Calculated properties

At the GGA-PBEsol level, a neutral oxygen-site vacancy (site 2 of 4) in CaPbSn2O6 (#38) (30 atoms per supercell, pure elements as reference) shows a formation energy of 3.11 eV.
At the AM05 level, CsRb2K2LiBi2 (#166) (remark: doubtful: the gap is so narrow that the bands may be inverted) shows a me* of 0.08 m_0.
At the r²SCAN level, WCrB(100) surface (#62) (8.8 Å thick film) shows an E_vac − EF of 4.88 eV.
At the r²SCAN+SOC level, a neutral silicon-site vacancy (next to 5 Nb, 3 Si and 2 Ta) in Ta2Nb4Si5 (#15) (44 atoms per supercell, pure elements as reference) (remark: doubtful: it includes the strain energy of another functional's geometry) shows a formation energy of 2.26 eV.
At the LDA level, I substituting for Se (site 2 of 4) in TiMo3Se8 (P-6m2) (1 in 24) shows a DOS near EF (about ±0.4 eV) of 0.319 states/eV per atom.
At the PET-OMat-S (machine-learned potential) level, Ni2Zr3Ge4(010) surface (#12) (8.0 Å thick film) shows a surface energy per unit area of 1.45 J/m2.
At the GGA-PBEsol level, Pd3Cu2 (#123) shows an E_form of -0.08 eV/atom.
At the r²SCAN+SOC level, Sc3Au2Ga4 (#12) shows a DOS near EF (about ±0.2 eV) of 0.459 states/eV per atom.
At the r²SCAN level, BeOsSi (I4mm) shows an orientationally averaged effective hole mass (harmonic average) of 0.298 m_0.
According to HISS, the (11-20) surface of Pb2CdSnTe4 (R3m) (11.2 Å film) (remark: doubtful: it includes the strain energy of another functional's geometry) has a surface energy per unit area of 0.26 J/m2.
At the HISS level, Ag3Al(11-20) surface (#187) (4.3 Å thick film) shows a computed band gap Eg of 0.00 eV.
At the PET-OMat-S (machine-learned potential) level, CuSn4 (#125) shows a Hill-averaged shear modulus GH of 16.67 GPa, an E_VRH of 44.56 GPa, a C11 of 79.46 GPa, a C12 of 25.93 GPa, a C13 of 34.60 GPa and a C33 of 60.49 GPa.